DFT results

[rev-vdW-DF2] TaHF4(a) + H(a) → TaF4(a) + H2(a) on Al3Ta(110) (Al-terminated): Ta-H separation at the saddle point for the dissociating bond = 1.92 Å, d(H–H) at the saddle point for the bond being formed = 0.94 Å, ν_imag of the transition state (magnitude, slab frozen) = 221 cm-1, net atomic Bader charges summed over the adsorbate in the transition state = -2.00 e, ZPE(TS) − ZPE(reactant state) = 0.01 eV
[rev-vdW-DF2] reaction TaH(Cp)* → Ta(Cp)* + H* on Si-terminated TaSi2(10-12): Ta-H separation at the saddle point for the dissociating bond = 2.61 Å, ν_imag of the transition state (magnitude, slab frozen) = 433 cm-1, net atomic Bader charges summed over the adsorbate in the transition state = 0.46 e, ZPE(TS) − ZPE(reactant state) = -0.08 eV
[rev-vdW-DF2] reaction TaH* → Ta* + H* on N-terminated ε-TaN(10-11): Ta-H separation at the saddle point for the dissociating bond = 2.77 Å, ν_imag of the transition state (magnitude, slab frozen) = 395 cm-1, net atomic Bader charges summed over the adsorbate in the transition state = 0.35 e, ZPE(TS) − ZPE(reactant state) = -0.07 eV